## monoclinic ZnInGaSnN4 in Pm
DFT (PBEsol) results
speed of sound (shear waves, polycrystal): 3.183 km s⁻¹
θD^el: 445.6 K

## orthorhombic AgSnInSe3 in Cmcm, Ge atom occupying a Sn lattice site, substituted fraction x = 1/6
r2SCAN meta-GGA results
lattice constant a: 3.935 Å
unit-cell parameter b: 14.15 Å
length of lattice vector c: 10.94 Å
mean dopant-site bond length (CN = 6): 2.803 Å
ΔV_atom/V_atom: -1.016 %